Computed values

At the r2SCAN level, the Ti-Au-Zn compound TiAuZn6 [P4/mmm, #123] shows a Ti 3d PDOS per atom integrated over occupied states of 3.6, a centre of gravity of the occupied Ti 3d states with respect to the Fermi energy of -1.56 eV, an Au 5d PDOS per atom integrated over occupied states of 9.8, a centre of gravity of the occupied Au 5d states with respect to the Fermi energy of -5.66 eV, a Zn 3d PDOS per atom integrated over occupied states of 10 and a centre of gravity of the occupied Zn 3d states with respect to the Fermi energy of -7.88 eV. According to r2SCAN, CrTa4S8 [P63/mmc] has a Cr 3d PDOS per atom integrated over occupied states of 4.8, a centre of gravity of the occupied Cr 3d states with respect to the Fermi energy of -3.04 eV, a Ta 5d PDOS per atom integrated over occupied states of 4.0, a S 3p PDOS per atom integrated over occupied states of 4.5 and a centre of gravity of the occupied S 3p states with respect to the Fermi energy of -4.13 eV. At the r2SCAN level, CaY2Se3 (calcium yttrium selenide) [Immm, #71] shows an Y 4d PDOS per atom integrated over occupied states of 2.2, a Se 4p PDOS per atom integrated over occupied states of 4.9 and a centre of gravity of the occupied Se 4p states with respect to the Fermi energy of -5.03 eV. At the r2SCAN level, Pb4(BO3)2(SO4) [P2_1/c, #14] shows a Pb 6s PDOS per atom integrated over occupied states of 1.9, a DOS-weighted average of E − E_VBM over occupied Pb 6s states of -5.37 eV, a Pb 6p PDOS per atom integrated over occupied states of 0.9, a DOS-weighted average of E − E_VBM over occupied Pb 6p states of -3.29 eV, a B 2p PDOS per atom integrated over occupied states of 1.0 and a DOS-weighted average of E − E_VBM over occupied B 2p states of -4.48 eV. According to r2SCAN, the Cu-In compound Cu5In [Cmmm, #65] has a Cu 3d PDOS per atom integrated over occupied states of 9.8, a centre of gravity of the occupied Cu 3d states with respect to the Fermi energy of -3.14 eV, an In 5s PDOS per atom integrated over occupied states of 1.3, a centre of gravity of the occupied In 5s states with respect to the Fermi energy of -6.50 eV, an In 5p PDOS per atom integrated over occupied states of 2.8 and a centre of gravity of the occupied In 5p states with respect to the Fermi energy of -4.00 eV. According to r2SCAN+rVV10, C8H9CoNO6 [P-1] has a N 2p PDOS per atom integrated over occupied states of 4.0, a DOS-weighted average of E − E_VBM over occupied N 2p states of -6.52 eV, a H 1s PDOS per atom integrated over occupied states of 0.5, a DOS-weighted average of E − E_VBM over occupied H 1s states of -7.62 eV, a Co 3d PDOS per atom integrated over occupied states of 7.2 and a DOS-weighted average of E − E_VBM over occupied Co 3d states of -1.73 eV. According to r2SCAN+rVV10, Ba2AuTe3 [Cmcm] has a Te 5p PDOS per atom integrated over occupied states of 5.0 and a centre of gravity of the occupied Te 5p states with respect to the Fermi energy of -1.81 eV. At the r2SCAN level, KTlGe2O6 [C2/c] shows a Ge 4s PDOS per atom integrated over occupied states of 0.5, a DOS-weighted average of E − E_VBM over occupied Ge 4s states of -6.97 eV, a Ge 4p PDOS per atom integrated over occupied states of 1.0, a DOS-weighted average of E − E_VBM over occupied Ge 4p states of -3.79 eV, an O 2p PDOS per atom integrated over occupied states of 5.0 and a DOS-weighted average of E − E_VBM over occupied O 2p states of -2.04 eV.